Simulation summary

r2SCAN+rVV10 shifted to the HSE06 gap predicts that C10H10OS (#2) has a long-wavelength refractive index of 1.79, a clamped-ion dielectric permittivity ε(∞) of 3.19, a refractive index at 589 nm of 1.83, a long-wavelength Δn of 0.278, an optical birefringence at 589 nm of 0.311 and an Abbe number of 25.

r²SCAN gives SrCu2In3 (#191) a DOS(EF) of 0.30 per eV per atom.